Computed values

MgCd2Sc6Al3 (space group C2/m) by MACE-MPA-0 (machine-learned potential) => shear modulus (Hill average) 41.35 GPa, Young's modulus (Hill average) 101.9 GPa, Poisson's ratio (Hill average) 0.233, longitudinal speed of sound in a polycrystal 5.471 km/s, transverse speed of sound in a polycrystal 3.229 km/s, elastic Debye temperature 386.5 K
Ge2CdBr6 (space group P-31m) by DFT (LDA) => shear modulus (Hill average) 13.21 GPa, Young's modulus (Hill average) 34.62 GPa, elastic constant C11 54.55 GPa, elastic constant C12 20.45 GPa, elastic constant C13 21.69 GPa
MgLi2SiS4 (space group I-42m) by MACE-MPA-0 (machine-learned potential) => shear modulus (Hill average) 19.69 GPa, Young's modulus (Hill average) 51.00 GPa, elastic constant C11 66.63 GPa, elastic constant C12 40.98 GPa, elastic constant C13 31.08 GPa, elastic constant C33 46.25 GPa
HgGe2O5 (space group P-1) by MACE-MPA-0+D3(BJ) (machine-learned potential) => shear modulus (Hill average) 46.57 GPa, Young's modulus (Hill average) 122.8 GPa, Poisson's ratio (Hill average) 0.318, longitudinal speed of sound in a polycrystal 4.878 km/s, transverse speed of sound in a polycrystal 2.519 km/s, elastic Debye temperature 366.3 K
Cs2NiTeO6 (space group P-3m1) by DFT (r2SCAN) => shear modulus (Hill average) 17.98 GPa, Young's modulus (Hill average) 46.73 GPa, elastic constant C11 47.19 GPa, elastic constant C12 22.24 GPa, elastic constant C13 8.20 GPa
Fe3CoPtNi7 (space group Pmmm) by EAM (force field) => shear modulus (Hill average) 63.06 GPa, Young's modulus (Hill average) 168.1 GPa, Poisson's ratio (Hill average) 0.333, longitudinal speed of sound in a polycrystal 4.962 km/s, transverse speed of sound in a polycrystal 2.484 km/s, elastic Debye temperature 370.0 K
Zr4WMn5 (space group P4/mmm), on the lattice of Ti4WMn5 by PET-OMat-S (machine-learned potential) => shear modulus (Hill average) 93.98 GPa, Young's modulus (Hill average) 255.9 GPa, elastic constant C11 508.1 GPa, elastic constant C12 213.3 GPa, elastic constant C13 206.8 GPa, elastic constant C33 503.6 GPa
VCu3 (space group Fm-3m) by PET-OMat-S (machine-learned potential) => shear modulus (Hill average) 51.28 GPa, Young's modulus (Hill average) 138.8 GPa, elastic constant C11 275.8 GPa, elastic constant C12 48.45 GPa, elastic constant C13 148.6 GPa, elastic constant C33 176.5 GPa